DFT results

## Ba3CrSe5(10-10) surface in P63/mcm
DFT-r2SCAN results
work function Φ: 2.01 eV

## Ba2PdSn6(11-20) surface in P-3m1
DFT-r2SCAN results
work function Φ: 3.52 eV

## CaMgAl3 in I-4m2, (112) surface
DFT-r2SCAN results
work function Φ: 3.97 eV

## NiCuAl(110) surface in P4mm, spin-restricted
DFT-r2SCAN results
work function Φ: 4.81 eV

## La2Pd3Si in R-3m, (20-25) surface
DFT-r2SCAN results
work function Φ: 2.86 eV

## Zr5Os(100) surface in C2/m
DFT-r2SCAN results
work function Φ: 3.53 eV

## Hf3Si(023) surface in Cmcm
DFT-r2SCAN results
work function Φ: 3.98 eV

## Ta2Be(332) surface in I4/mcm
DFT-r2SCAN results
work function Φ: 4.37 eV

## Zr3S4(201) surface in Cmmm
DFT-r2SCAN results
work function Φ: 3.58 eV

## Zr2RhAl3(11-20) surface in R-3m
DFT-r2SCAN results
work function Φ: 4.18 eV

## Zr3TiN4 in R-3m, (01-18) surface
DFT-PBEsol results
work function Φ: 2.48 eV

## C40 titanium disilicide(10-10) surface in P6222
DFT-r2SCAN results
work function Φ: 3.82 eV
experimental value: TiSi2 (Fddd): work function 4 eV

## Ba2Ga3Sn(110) surface in Fmmm
DFT-r2SCAN results
work function Φ: 3.15 eV

## Ti3GeC(150) surface in Cmcm
DFT-r2SCAN results
work function Φ: 3.77 eV

## ZrRhCu2(012) surface in Pmmn
r2SCAN+rVV10 results
work function Φ: 4.48 eV

## TiCu3Zn in Cmcm, (151) surface
DFT-r2SCAN results
work function Φ: 4.33 eV

## Sc3Hf2Sb3 in P63/mcm, (0001) surface
r2SCAN+rVV10 results
work function Φ: 3.24 eV

## zirconium disilicide(010) surface in Cmcm
DFT-r2SCAN results
work function Φ: 4.21 eV
experimental value: ZrSi2 (Cmcm): work function 3.95 eV

## Ru3Si7(111) surface in Im-3m
DFT-r2SCAN results
work function Φ: 4.83 eV

## LaRuGe2(001) surface in P21/m
DFT-r2SCAN results
work function Φ: 4.24 eV

## copper disulfide(201) surface in Pa-3
DFT-r2SCAN results
work function Φ: 5.36 eV

## Co2ZnSi(110) surface in Fm-3m
DFT-r2SCAN results
work function Φ: 4.96 eV

## Au4Cd10As in R-3m, (01-15) surface
DFT-r2SCAN results
work function Φ: 3.91 eV

## V3N2 in C2/m, (10-1) surface
DFT-r2SCAN results
work function Φ: 3.51 eV

## Y2Pt in Pnma, (010) surface
DFT-r2SCAN results
work function Φ: 3.14 eV

## Ti4TaN5(310) surface in I4/m
DFT-r2SCAN results
work function Φ: 2.78 eV

## ScPtZn(001) surface in Cmcm
DFT-r2SCAN results
work function Φ: 3.97 eV

## Nd2Rh3Al9(010) surface in Cmcm
DFT-r2SCAN results
work function Φ: 3.41 eV

## RbTl2Sn2(211) surface in I4/mmm
r2SCAN+rVV10 results
work function Φ: 3.45 eV

## La2Pt3Ge(20-25) surface in R-3m
DFT-r2SCAN results
work function Φ: 3.00 eV

## TiNb5(310) surface in C2/m
DFT-r2SCAN results
work function Φ: 4.56 eV

## MnAl3(213) surface in I4/mmm
DFT-r2SCAN results
work function Φ: 4.25 eV